At the LAK on r2SCAN geometries level, an O atom (neighbours Ga at 1.89 Å (which has 4 O), Zn at 1.93 Å (4 O), In at 2.02 Å (4 O); 3.0 Å from the defect) at an O vacancy holding one H (charge 0; as H on metal; the missing O was bonded to 2 In, 1 Ga and 1 Zn; nearest metals In at 1.9 Å, In at 2.1 Å, Zn at 2.2 Å, Ga at 3.3 Å and Ga at 3.4 Å) in amorphous InGaZnO₄ (a-InGaZnO₄) (remark: a learned potential made the glass; it may ionize in a larger cell; this form is never the stable one in HSE06) shows a s-orbital spin population in the atom's PAW sphere of 0.004 electrons and an α minus β p-electron population in the atom's PAW sphere of 0.056 electrons.